Calculated properties

crystal & space group & method & remark & surface formation energy [J/m²] \\
\hline
cubic ordered Ga$_{0.25}$Al$_{0.75}$N(331) slab & P-43m, No. 215 & r2SCAN meta-GGA & may be polar & 3.02 \\